{"compound": "VNbN2", "space_group": "P63/mmc", "system": "on the lattice of VMoN2", "method": "PBE", "mean nearest-neighbour distance [angstrom]": 2.084, "avg. NN distance at the Nb site (6 neighbors) [angstrom]": 2.205}
{"compound": "Pt₃Hg", "space_group": "Pm3̄m", "method": "r²SCAN", "a-axis lattice constant [angstrom]": 4.040, "crystallographic density Dx [g/cc]": 19.80, "mean nearest-neighbour distance [angstrom]": 2.856, "shortest Pt–X distance (X in the first shell) [angstrom]": 2.856, "longest Pt bond length in the first coordination shell [angstrom]": 2.856}
{"compound": "ε-tungsten semicarbide", "method": "LDA", "electronic DOS in a window of about ±0.2 eV centered on the Fermi energy [states/eV per atom]": 0.586}
{"compound": "iridium triantimonide (IrSb₃)", "space_group": "Im3̄", "system": "on the lattice of CoSb3", "method": "PBE", "isotropic Poisson ratio (VRH)": 0.303, "longitudinal sound speed in the polycrystalline material [km/s]": 4.964, "transverse acoustic velocity vT in polycrystalline form [km/s]": 2.640, "elastic-constant Debye temperature TD [K]": 306.0, "measured": "unstrained IrSb3 (skutterudite, Im-3): longitudinal speed of sound 4.675 km/s (298 K, ultrasonic), transverse speed of sound 2717 m/s, or 2.717 km/s (298 K, ultrasonic), Debye temperature 303 K"}
{"compound": "TiWO₅", "space_group": "Amm2", "system": "-2.4% biaxial strain in the (001) plane", "method": "PBE", "theoretical energy band gap [eV]": 0.00}
{"compound": "PbSiP₂", "space_group": "R3m", "system": "at 1 GPa", "method": "PBE+D3(BJ)", "dilatation ΔV/V [%]": -3.049}
{"compound": "In3Al2GaP3As3", "space_group": "Cm", "system": "-3% uniaxial strain along [001]", "method": "PBEsol", "hole effective mass (harmonic mean over directions) [m_e]": 0.208, "energy difference ΔE with respect to the unstrained lattice [meV/atom]": 6.574, "uniaxial stress σ (positive in tension) [GPa]": -2.837}
{"compound": "4H-silicon carbide", "system": "+2% biaxial strain in the (11-20) plane, other dimensions held", "method": "PBEsol", "hole effective mass (harmonic mean over directions) [m_e]": 0.655, "energy difference ΔE with respect to the unstrained lattice [meV/atom]": 14.28, "mean in-plane normal stress in the tension-positive convention [GPa]": 10.72, "measured": "unstrained SiC (4H, P63mc): hole mass 1 m_e (300 K)"}